DFT results

Crystal & Space group & Theory & Electron DOS mass m$_{de}$ [m_0] & N$_{c}$ at 300 K [cm^-3] & ΔE to next CB [eV] & Hole mass [m_0] & Valence-band density-of-states effective mass [m_0] & Effective DOS N$_{v}$ (T = 300 K) [cm^-3] \\
\hline
BaCuScTe3 & P21/m & r²SCAN+rVV10 & 1.1 & 3e+19 & 0.35 & 0.55 & 0.80 & 1.8e+19 \\